Computed values

Task: estimate the r²SCAN result for ζ′-Au5Sn (+1.5% shear strain between [0001] and [1-100]).
Answer: average DOS within approximately ±0.2 eV of the Fermi level 0.267 states/eV per atom and shear stress component 0.432 GPa

Task: estimate the vdW-DF3-opt1 result for face-centered cubic elemental antimony.
Answer: average DOS within approximately ±0.2 eV of the Fermi level 0.719 states/eV per atom and average Fermi velocity 13.38 10⁵ m/s

Q: What does r2SCAN+rVV10 give for Ta5W3 (R32) (+2% uniaxial strain along [0001], other dimensions held)?
A: The average DOS within approximately ±0.2 eV of the Fermi level is 1.027 states/eV per atom.

Q: What does GGA-PBEsol give for tetragonal BaNi2As2 (I4/mmm)?
A: The average DOS within approximately ±0.2 eV of the Fermi level is 0.752 states/eV per atom.

Task: estimate the MS1 result for rock-salt VC (Fm-3m).
Answer: average DOS within approximately ±0.2 eV of the Fermi level 0.536 states/eV per atom and average Fermi velocity 4.954 10⁵ m/s

Task: estimate the r²SCAN result for Nb2Al (I4/mmm).
Answer: average DOS within approximately ±0.2 eV of the Fermi level 1.018 states/eV per atom, average Fermi velocity 2.826 10⁵ m/s, Hill shear modulus 48.05 GPa, modulus of elasticity (Hill average) 130.8 GPa, elastic stiffness c11 218.0 GPa and elastic stiffness c12 151.6 GPa

Task: estimate the HSE result for ZrScGa4 (P6/mmm).
Answer: average DOS within approximately ±0.2 eV of the Fermi level 0.235 states/eV per atom

Task: estimate the r²SCAN result for ordered Mg1.5Zn0.5Au (Cmmm) (-1% uniaxial strain along [010]) (remark: doubtful: the k-mesh, or the interpolation on it, may be too coarse).
Answer: average DOS within approximately ±0.2 eV of the Fermi level 0.246 states/eV per atom

Task: estimate the r²SCAN result for HfFeAs (P-62m) (on the lattice of NbFeAs) (remark: doubtful: it relaxed to a cell whose proportions differ from the given one's by over 8%).
Answer: average DOS within approximately ±0.2 eV of the Fermi level 1.060 states/eV per atom, Hill shear modulus 71.84 GPa, modulus of elasticity (Hill average) 192.3 GPa, elastic stiffness c11 255.4 GPa, elastic stiffness c12 127.1 GPa and elastic stiffness c13 200.1 GPa

Task: estimate the WC+SOC result for La2Cu2AlInGa4 (Pmm2) (+1.5% biaxial strain in the (100) plane).
Answer: average DOS within approximately ±0.2 eV of the Fermi level 0.295 states/eV per atom

Task: estimate the HSE result for Pd3InSn2 (P6/mmm) (on the lattice of Ni3InSn2).
Answer: average DOS within approximately ±0.2 eV of the Fermi level 0.161 states/eV per atom

Task: estimate the DFT-LDA result for plutonium disilicide (P6/mmm) (remark: not the ground state).
Answer: average DOS within approximately ±0.2 eV of the Fermi level 2.413 states/eV per atom, average Fermi velocity 1.291 10⁵ m/s, degree of spin polarisation around EF 69.70 % and maximum spin magnetic moment on a single atom 4.670 Bohr magnetons